DFT results

Compound	Symmetry	Theory	Bulk modulus [GPa]	lab value
Ni13Pt3Sc6Si7	R3m	r²SCAN	174	-
KAlTeSe	C2/c	r²SCAN+rVV10	24	-
Hf3Rh4Si4	Immm	r²SCAN	206	-
β-NV2	-	r²SCAN	287	-
Si4BC4P	R3m	r²SCAN	212	-
Mg2N3Sb	C2/m	r²SCAN	168	-
Lu14Te18Zr	P-1	r²SCAN+rVV10	56	-
MoNiP	P-62m	r²SCAN	257	-
Co3IrMn2Si2	Pn-3m	r²SCAN	238	-
GaMn	Pnma	r²SCAN	87	-
CsHf4N10RbZr4	P2/m	r²SCAN	170	-
BaAl3	Cmcm	r²SCAN	48	-
Cs6K6Ge8Ta6Si4O45	C2	r²SCAN	49	-
Ge15STa48	P1	r²SCAN	214	-
F5NaOTe	P1	r²SCAN	11	-
AlCu2GaO4	R-3m	r²SCAN	181	-
Ge3Hf2Sb2TeZr	Pnma	r²SCAN+rVV10	104	-
CO2	I-42d	r²SCAN	160	bulk modulus 114 GPa (V (partially collapsed β-cristobalite), EOS fit to data up to 120 GPa, XRD equation of state)
Pb2Mn5O12	P-1	r²SCAN+rVV10	74	-
C32Si31Ti	P-43m	r²SCAN+rVV10	227	-
BaCuO2	Cmcm	r²SCAN+U+rVV10	92	BaCuO2 (Im-3m): bulk modulus 114 GPa
O5P2	P321	r²SCAN	139	O5P2 (amorphous): bulk modulus 24.8 GPa (293 K)
Ra2Bi2O7	Imma	r²SCAN+rVV10	112	-
MnO7ReSc	P-3	r²SCAN+U+rVV10	66	-